Calculated properties

A Zn atom (neighbours O at 1.93, 1.94, 1.96 and 1.97 Å; nearest metal Zn at 2.78 Å; 4.0 Å from the defect) at an O vacancy (charge +1; the missing O was bonded to 1 Ga and 3 Zn; nearest metals Zn at 2.0 Å, Zn at 2.1 Å, Zn at 2.3 Å, Zn at 3.0 Å and Ga at 3.0 Å) in amorphous gallium zinc oxide with an atomic Ga:Zn ratio of 1:2 was studied in HSE06 on r2SCAN geometries (remark: a learned potential made the glass; this form is never the stable one in HSE06), where its s-like net spin within the atom's PAW radius equals -0.002 electrons, its n_p↑ − n_p↓ within the atomic PAW sphere equals -0.002 electrons and its atomic d spin population ρ_d within the PAW radius equals 0.002 electrons.

An H atom (neighbours Zn at 1.76 Å (which has 4 O); nearest O at 2.40 and 2.43 Å) with the most spin in its sphere at interstitial H (charge 0; as H on metal; nearest metals Zn at 1.8 Å, Zn at 2.4 Å, Ga at 2.4 Å, In at 2.5 Å and In at 2.9 Å) in InGaZnO₄ in the amorphous phase was studied in HSE06 on r2SCAN geometries (remark: a learned potential made the glass; this form is never the stable one in HSE06), where its s-like net spin within the atom's PAW radius equals 0.265 electrons.

Within DFT (r2SCAN), a Ga atom (neighbours O at 1.84, 1.85 and 1.89 Å; nearest metal Zn at 2.93 Å; 1.84 Å from the defect) with the most spin in its sphere at an O vacancy (charge +1; the missing O was bonded to 1 Ga and 2 Zn; nearest metals Ga at 1.8 Å, Zn at 2.0 Å, Zn at 2.7 Å, Zn at 2.8 Å and Zn at 2.8 Å) in amorphous gallium zinc oxide with an atomic Ga:Zn ratio of 1:5 (remark: a learned potential made the glass; this form is never the stable one in HSE06) is found to have a s-like net spin within the atom's PAW radius of 0.095 electrons, a n_p↑ − n_p↓ within the atomic PAW sphere of 0.098 electrons and an atomic d spin population ρ_d within the PAW radius of 0.007 electrons.

An O atom (neighbours Ga at 1.85 Å (which has 5 O), Ga at 1.86 Å (5 O), Zn at 1.99 Å (4 O); 2.82 Å from the defect) at an O vacancy (charge +1; the missing O was bonded to 2 Ga and 2 Zn; nearest metals Ga at 1.8 Å, Zn at 2.0 Å, Zn at 2.2 Å, Ga at 2.3 Å and Ga at 3.2 Å) in amorphous gallium zinc oxide with an atomic Ga:Zn ratio of 5:1 was studied in HSE06 on r2SCAN geometries (remark: a learned potential made the glass; this form is never the stable one in HSE06), where its s-like net spin within the atom's PAW radius equals 0.011 electrons and its n_p↑ − n_p↓ within the atomic PAW sphere equals 0.068 electrons.

A Ga atom (neighbours O at 1.83, 1.85, 1.85 and 1.86 Å; nearest metal Ga at 3.12 Å; 4.41 Å from the defect) at an O vacancy (charge +1; the missing O was bonded to 1 In and 2 Ga; nearest metals Ga at 1.7 Å, Ga at 2.2 Å, In at 2.5 Å, Ga at 3.1 Å and Ga at 3.4 Å) in amorphous In-Ga-Zn oxide (In:Ga:Zn = 1:4:1) was studied in LAK on r2SCAN geometries (remark: a learned potential made the glass; this form is never the stable one in HSE06), where its s-like net spin within the atom's PAW radius equals 0.003 electrons, its n_p↑ − n_p↓ within the atomic PAW sphere equals 0.004 electrons and its atomic d spin population ρ_d within the PAW radius equals 0.001 electrons.

A Ga atom (neighbours O at 1.82, 1.84, 1.86 and 1.91 Å; nearest metal Ga at 3.05 Å; 3.73 Å from the defect) at an O vacancy (charge +1; the missing O was bonded to 1 In and 2 Ga; nearest metals Ga at 1.6 Å, Ga at 1.7 Å, In at 2.6 Å, Ga at 3.3 Å and In at 3.7 Å) in amorphous indium gallium oxide with an atomic In:Ga ratio of 1:5 was studied in DFT (r2SCAN) (remark: a learned potential made the glass; this form is never the stable one in HSE06), where its s-like net spin within the atom's PAW radius equals 0.004 electrons, its n_p↑ − n_p↓ within the atomic PAW sphere equals 0.005 electrons and its atomic d spin population ρ_d within the PAW radius equals 0.001 electrons.

An In atom (neighbours O at 2.08, 2.08, 2.13, 2.13 and 2.18 Å; nearest metal Zn at 2.98 Å; 3.24 Å from the defect) at interstitial H (charge 0; as H on metal; nearest metals Zn at 1.8 Å, Zn at 1.8 Å, Zn at 1.9 Å, Zn at 2.8 Å and In at 3.2 Å) in amorphous indium zinc oxide with an atomic In:Zn ratio of 1:2 was studied in DFT (r2SCAN) (remark: a learned potential made the glass; this form is never the stable one in HSE06), where its s-like net spin within the atom's PAW radius equals -0.001 electrons, its n_p↑ − n_p↓ within the atomic PAW sphere equals -0.002 electrons and its atomic d spin population ρ_d within the PAW radius equals 0.001 electrons.

Within LAK on r2SCAN geometries, an In atom (neighbours O at 2.13, 2.15, 2.16, 2.18, 2.37 and 2.39 Å; nearest metal Zn at 3.19 Å; 4.53 Å from the defect) at interstitial H (charge 0; as H on metal; nearest metals Zn at 1.8 Å, In at 2.0 Å, Zn at 3.1 Å, In at 3.1 Å and Zn at 3.1 Å) in amorphous phase of In-Ga-Zn-O with 4:2:3 cation stoichiometry (remark: a learned potential made the glass; the structure isn't a minimum in HSE06; this form is never the stable one in HSE06) is found to have a s-like net spin within the atom's PAW radius of -0.003 electrons, a n_p↑ − n_p↓ within the atomic PAW sphere of -0.001 electrons and an atomic d spin population ρ_d within the PAW radius of 0.002 electrons.

Within DFT (r2SCAN), an O atom (neighbours Zn at 1.94 Å (which has 4 O), Zn at 1.97 Å (4 O), In at 2.04 Å (4 O); 2.31 Å from the defect) at interstitial H (charge 0; as H on metal; nearest metals Zn at 1.7 Å, In at 2.3 Å, Zn at 2.5 Å, Ga at 2.6 Å and Ga at 3.2 Å) in amorphous In-Ga-Zn oxide (In:Ga:Zn = 1:3:6) (remark: a learned potential made the glass; the structure isn't a minimum in HSE06; this form is never the stable one in HSE06) is found to have a s-like net spin within the atom's PAW radius of 0.006 electrons and a n_p↑ − n_p↓ within the atomic PAW sphere of 0.214 electrons.

An In atom (neighbours O at 2.01, 2.04, 2.06 and 2.10 Å; nearest metal Zn at 2.88 Å; 4.49 Å from the defect) at an O vacancy (charge +1; the missing O was bonded to 2 Ga and 1 Zn; nearest metals Ga at 1.7 Å, Zn at 2.9 Å, Ga at 3.0 Å, Ga at 3.1 Å and Ga at 3.3 Å) in amorphous In-Ga-Zn oxide (In:Ga:Zn = 1:3:2) was studied in LAK on r2SCAN geometries (remark: a learned potential made the glass; this form is never the stable one in HSE06), where its s-like net spin within the atom's PAW radius equals 0.007 electrons, its n_p↑ − n_p↓ within the atomic PAW sphere equals 0.004 electrons and its atomic d spin population ρ_d within the PAW radius equals 0.000 electrons.

Within HSE06 on r2SCAN geometries, an In atom (neighbours O at 2.11, 2.11, 2.18, 2.22, 2.24 and 2.28 Å; nearest metal Zn at 3.13 Å; 4.56 Å from the defect) at interstitial H (charge 0; as H on metal; nearest metals Zn at 1.8 Å, In at 2.0 Å, In at 2.7 Å, Zn at 2.9 Å and Zn at 3.6 Å) in amorphous In-Ga-Zn oxide (In:Ga:Zn = 5:1:3) (remark: a learned potential made the glass; the structure isn't a minimum in HSE06; this form is never the stable one in HSE06) is found to have a s-like net spin within the atom's PAW radius of -0.001 electrons, a n_p↑ − n_p↓ within the atomic PAW sphere of 0.002 electrons and an atomic d spin population ρ_d within the PAW radius of 0.003 electrons.

Within LAK on r2SCAN geometries, an O atom (neighbours Ga at 1.85 Å (which has 3 O), In at 2.17 Å (6 O), In at 2.22 Å (6 O); 3.18 Å from the defect) at an O vacancy (charge +1; the missing O was bonded to 2 In, 1 Ga and 1 Zn; nearest metals Ga at 1.8 Å, In at 2.2 Å, In at 2.6 Å, Zn at 2.7 Å and Ga at 3.7 Å) in amorphous phase of In-Ga-Zn-O with 3:1:2 cation stoichiometry (remark: a learned potential made the glass; it may ionize in a larger cell; this form is never the stable one in HSE06) is found to have a s-like net spin within the atom's PAW radius of 0.005 electrons and a n_p↑ − n_p↓ within the atomic PAW sphere of 0.054 electrons.

Within HSE06 on r2SCAN geometries, an O atom (neighbours Ga at 1.86 Å (which has 4 O), In at 2.15 Å (5 O), In at 2.18 Å (4 O); 3.04 Å from the defect) at an O vacancy (charge +1; the missing O was bonded to 2 In and 1 Ga; nearest metals Ga at 1.7 Å, In at 1.9 Å, In at 2.7 Å, Ga at 3.1 Å and Ga at 3.2 Å) in amorphous indium gallium oxide with an atomic In:Ga ratio of 1:1 (remark: a learned potential made the glass; this form is never the stable one in HSE06) is found to have a s-like net spin within the atom's PAW radius of 0.008 electrons and a n_p↑ − n_p↓ within the atomic PAW sphere of 0.087 electrons.

An O atom (neighbours Ga at 1.86 Å (which has 4 O), Zn at 1.96 Å (4 O), In at 2.15 Å (3 O); 4.35 Å from the defect) at an O vacancy holding one H (charge 0; as H on metal; the missing O was bonded to 1 In, 1 Ga and 2 Zn; nearest metals Ga at 1.8 Å, Zn at 2.3 Å, In at 2.5 Å, Zn at 2.5 Å and Ga at 3.4 Å) in amorphous phase of In-Ga-Zn-O with 1:1:2 cation stoichiometry was studied in HSE06 on r2SCAN geometries (remark: a learned potential made the glass; this form is never the stable one in HSE06), where its s-like net spin within the atom's PAW radius equals 0.006 electrons and its n_p↑ − n_p↓ within the atomic PAW sphere equals 0.061 electrons.

A Zn atom (neighbours O at 1.96, 1.97, 1.99 and 2.01 Å; nearest metal Zn at 2.86 Å; 5.09 Å from the defect) at an O vacancy (charge +1; the missing O was bonded to 1 Ga and 3 Zn; nearest metals Ga at 1.9 Å, Zn at 2.5 Å, Zn at 2.6 Å, Zn at 2.7 Å and Ga at 3.6 Å) in amorphous gallium zinc oxide with an atomic Ga:Zn ratio of 1:1 was studied in HSE06 on r2SCAN geometries (remark: a learned potential made the glass; this form is never the stable one in HSE06), where its s-like net spin within the atom's PAW radius equals 0.002 electrons, its n_p↑ − n_p↓ within the atomic PAW sphere equals 0.002 electrons and its atomic d spin population ρ_d within the PAW radius equals 0.001 electrons.

Within HSE06 on r2SCAN geometries, an In atom (neighbours O at 2.04, 2.04, 2.05 and 2.07 Å; nearest metal Zn at 3.21 Å; 3.02 Å from the defect) at an O vacancy (charge +1; the missing O was bonded to 2 In and 1 Ga; nearest metals In at 2.3 Å, In at 2.4 Å, Ga at 2.9 Å, In at 3.0 Å and Zn at 3.4 Å) in amorphous In-Ga-Zn oxide (In:Ga:Zn = 2:3:1) (remark: a learned potential made the glass; it may ionize in a larger cell; this form is never the stable one in HSE06) is found to have a s-like net spin within the atom's PAW radius of 0.006 electrons, a n_p↑ − n_p↓ within the atomic PAW sphere of 0.000 electrons and an atomic d spin population ρ_d within the PAW radius of 0.000 electrons.

Within DFT (r2SCAN), an In atom (neighbours O at 2.12, 2.13, 2.17, 2.17 and 2.32 Å; nearest metal Zn at 2.97 Å; 2.09 Å from the defect) with the most spin in its sphere at an O vacancy (charge +1; the missing O was bonded to 3 In and 1 Zn; nearest metals In at 2.1 Å, Zn at 2.2 Å, In at 2.3 Å, In at 2.5 Å and Ga at 3.3 Å) in amorphous phase of In-Ga-Zn-O with 2:1:1 cation stoichiometry (remark: a learned potential made the glass; it may ionize in a larger cell; this form is never the stable one in HSE06) is found to have a s-like net spin within the atom's PAW radius of 0.050 electrons, a n_p↑ − n_p↓ within the atomic PAW sphere of 0.033 electrons and an atomic d spin population ρ_d within the PAW radius of 0.007 electrons.

Within HSE06 on r2SCAN geometries, a Ga atom (neighbours O at 1.81, 1.84 and 1.85 Å; nearest metal In at 2.83 Å; 1.6 Å from the defect) at an O vacancy (charge +1; the missing O was bonded to 2 In and 1 Ga; nearest metals Ga at 1.6 Å, In at 2.0 Å, Zn at 3.2 Å, Zn at 3.3 Å and In at 3.3 Å) in amorphous phase of In-Ga-Zn-O with 5:1:6 cation stoichiometry (remark: a learned potential made the glass; this form is never the stable one in HSE06) is found to have a s-like net spin within the atom's PAW radius of 0.038 electrons, a n_p↑ − n_p↓ within the atomic PAW sphere of 0.083 electrons and an atomic d spin population ρ_d within the PAW radius of 0.018 electrons.

A Ga atom (neighbours O at 1.89, 1.91 and 1.93 Å; nearest metal Zn at 2.81 Å; 2.07 Å from the defect) with the most spin in its sphere at an O vacancy holding one H (charge 0; as H on metal; the missing O was bonded to 2 Ga and 1 Zn; nearest metals Ga at 1.7 Å, Ga at 2.1 Å, Zn at 2.2 Å, Ga at 3.1 Å and Ga at 3.3 Å) in amorphous Ga-Zn oxide (Ga:Zn = 2:1) was studied in HSE06 on r2SCAN geometries (remark: a learned potential made the glass; it may ionize in a larger cell; this form is never the stable one in HSE06), where its s-like net spin within the atom's PAW radius equals 0.176 electrons, its n_p↑ − n_p↓ within the atomic PAW sphere equals 0.094 electrons and its atomic d spin population ρ_d within the PAW radius equals 0.008 electrons.

An In atom (neighbours O at 2.07, 2.07, 2.11, 2.16 and 2.23 Å; nearest metal In at 3.21 Å; 4.39 Å from the defect) at an O vacancy holding one H (charge 0; as H on metal; the missing O was bonded to 3 In and 1 Ga; nearest metals Ga at 1.6 Å, In at 2.3 Å, In at 2.5 Å, In at 3.6 Å and Ga at 3.8 Å) in amorphous phase of In-Ga-Zn-O with 3:1:1 cation stoichiometry was studied in DFT (r2SCAN) (remark: a learned potential made the glass; it may ionize in a larger cell; this form is never the stable one in HSE06), where its s-like net spin within the atom's PAW radius equals 0.005 electrons, its n_p↑ − n_p↓ within the atomic PAW sphere equals 0.001 electrons and its atomic d spin population ρ_d within the PAW radius equals 0.001 electrons.